DFT results

When chromium metal(111) surface in Im-3m (11.4 Å film) is calculated with PET-MAD-S 1.6 (machine-learned potential), the surface energy σ is 3.9 J/m². Experimentally, Cr (bcc, Im-3m) has a mean surface energy of 2.2 J/m².
We ran GGA-PBEsol on tetragonal BaTiO3 in P4mm and found that its mean clamped-ion dielectric constant is 6.207 and its long-wavelength refractive index n∞ averaged over polarisation directions is 2.491. As measured, it has an electronic permittivity of 5.76 (square of refractive index) and a refractive index of 2.4 (average index).
When neutral v_C (next to 6 Ta) in titanium tantalum carbide TiTaC2 in R-3m (32-atom cell) is calculated with GGA-PBEsol, the average DOS within approximately ±0.4 eV of the Fermi level is 0.293 states/eV per atom.
We ran PET-MAD-S 1.6+D3(BJ) (machine-learned potential) on the copper silver bromide CuAgBr2 in P-4m2 and found that its ω_max(Γ) of the simulation cell is 167.7 cm⁻¹.
When ordered InSb0.75As0.25 in P-43m is calculated with PET-OMAD-S (machine-learned potential), the bulk modulus is 43 GPa.
We ran GGA-PBE on TiSiC2(11-20) surface in P63mc (4.8 Å film) and found that its conduction band minimum below the vacuum level is 4.1 eV.
We ran GGA-PBE on In_Si (site 1 of 3) in ordered Si0.5Ge0.5 in Imm2 (1 in 15) and found that its theoretical maximum gap around the Fermi energy is 0.389 eV and its theoretical ε(lowest unoccupied) − ε(highest occupied) is 0.000 eV. As measured, Si0.5Ge0.5 (alloy, amorphous) has an optical gap of 1.45 eV (film, hydrogenated a-Si,Ge:H, about 50 at.% Ge, glow discharge, Tauc plot).
We ran GGA-PBEsol on N substituting for O (next to 1 Hf and 2 Ti) in HfGeZrTiO8 in Pm (6.25% N) (remark: doubtful) and found that its largest atomic spin magnetic moment is 0.263 Bohr magnetons.
We ran r²SCAN on the scandium indium nitride Sc5InN6 in C2/m and found that its cell parameter a is 10.15 angstrom, its unit-cell edge length b is 4.535 angstrom, its unit-cell parameter c is 6.420 angstrom, its ρ is 5.020 g/cc, its average distance from each atom to its closest neighbor is 2.235 angstrom and its conventional unit cell angle β is 108.5 deg.
When ordered InAs0.8Sb0.2 in R3m is calculated with PET-OMAD-S+D3(BJ) (machine-learned potential), the V/N is 29 Å³/atom.
When the lithium tantalum niobium oxide Li2TaNbO6 in R3 is calculated with r²SCAN (remark: doubtful: it includes the strain energy of another functional's geometry), the enthalpy of mixing ΔH_mix from the R-3 end members LiNbO3 and LiTaO3 is 0.986 meV atom⁻¹.
We ran DFT-LDA on a sheet of ZrTiSe2Te2 and found that its average DOS within approximately ±0.4 eV of the Fermi level is 0.331 states/eV per atom.
We ran MACE-MPA-0 (machine-learned potential) on the (100) face of thorium cobalt arsenide ThCo2As2 in P4/nmm (8.3 Å film) and found that its surface energy σ is 1.1 J/m².
When tausonite (strontium titanium oxide) is calculated with LAK, the hole effective mass mh* harmonically averaged over directions is 1.185 m_0.
When ordered CdSe0.2Te0.8(11-20) surface in R3m (9.2 Å film) is calculated with GGA-PBE, the conduction band minimum below the vacuum level is 4.1 eV.
When SrCaBr2Cl2 in R3m is calculated with GGA-PBE, the ρ is 3.308 g/cc, the average distance from each atom to its closest neighbor is 3.022 angstrom, the cell parameter a is 5.058 angstrom, the unit-cell parameter c is 24.36 angstrom, the average distance d_avg from Cl to the 4 nearest atoms is 3.080 angstrom and the average distance d_avg from Br to the 4 nearest atoms is 3.081 angstrom.
When neutral Li_Mg in intermetallic Li2Mg in Cmcm (36-atom cell, Li-rich) is calculated with GGA-PBEsol (remark: doubtful: it includes the strain energy of another functional's geometry), the ΔEf is 0.0 eV.
When intermetallic Mo2CoNi(110) surface in Pmmm (8.6 Å film) is calculated with DFT-LDA, the electron work function is 5.3 eV.
We ran TASK on MgZnHfSnO6 in R3 and found that its hole effective mass mh* harmonically averaged over directions is 2.405 m_0.
We ran r²SCAN on Pb3SSe2(11-20) surface in P-3m1 (4.3 Å film) and found that its theoretical min. direct gap is 2.094 eV.
When a neutral O vacancy (site 4 of 8) in LiGaMo2O8 in P-1 (24-atom cell) is calculated with HSE06@PBE, the theoretical maximum gap around the Fermi energy is 2.923 eV and the theoretical ε(lowest unoccupied) − ε(highest occupied) is 2.923 eV.
When Hf2ZrCN in R3m is calculated with GGA-PBE, the cell parameter a is 3.283 angstrom and the unit-cell parameter c is 23.58 angstrom.
We ran HSE on GeSi2O6 in C2 and found that its theoretical maximum gap around the Fermi energy is 6.315 eV and its theoretical ε(lowest unoccupied) − ε(highest occupied) is 6.315 eV.
We ran GGA-PBE on neutral v_Zn (site 1 of 2) in silver zinc indium selenide AgZn2InSe4 in P1 (32-atom cell) and found that its mean outward relaxation of the nearest neighbours around the defect is -0.103 angstrom and its maximum displacement of a host atom from its unrelaxed position is 0.376 angstrom.